{"formula": "LaZn3As3", "sg": "Pnma", "xc": "r2SCAN+rVV10", "remark": "another defect is cheaper", "minimum swap energy ΔE_swap over pairs of unlike atoms [eV]": 2.57}
{"formula": "(11-1) SnZrO4 surface", "sg": "P2/c", "xc": "DFT (r2SCAN)", "E_surf [J/m^2]": 1.35}
{"formula": "NiGeB2O6", "sg": "R-3", "xc": "r2SCAN+U", "lowest optical phonon frequency at Γ [cm-1]": 236}
{"formula": "GdTiSbO6", "sg": "Pna21", "xc": "hybrid DFT (HSE06)", "computed E_g^dir [eV]": 4.51}
{"formula": "Pt5Mn3", "sg": "Cmmm", "xc": "DFT (r2SCAN)", "shear modulus [GPa]": 90, "Young's modulus [GPa]": 236}
{"formula": "(101) ZnIr3 surface", "sg": "Imm2", "xc": "DFT (r2SCAN)", "E_surf [J/m^2]": 2.24}
{"formula": "rhombohedral LaAlO3", "sg": "R-3c", "case": "interstitial Mg", "xc": "r2SCAN, against HSE06's band edges", "distance of the deepest charge transition level from the closer band edge [eV]": 1.11}
{"formula": "PtCa2N2", "sg": "C2/m", "xc": "r2SCAN+rVV10", "E_f [eV/atom]": -0.78}
{"formula": "Al2GaAs3", "sg": "Cc", "xc": "hybrid DFT (HSE06)", "computed electronic band gap [eV]": 2.06}
{"formula": "CuGaOS", "sg": "P21/c", "case": "element: Ag", "xc": "hybrid DFT (HSE06)", "average binding energy per Ag atom in the voids [eV]": -0.37, "volume increase of the Ag-filled structure relative to the unfilled host [%]": 25.6, "computed bandgap of the Ag-filled structure [eV]": 0.83}
{"formula": "Cr2MnO8", "sg": "P-3", "xc": "hybrid DFT (HSE06)", "computed E_g^dir [eV]": 2.95}
{"formula": "(113) AuSrRaSi3 surface", "sg": "Fmmm", "xc": "DFT (r2SCAN)", "workfunction [eV]": 3.17}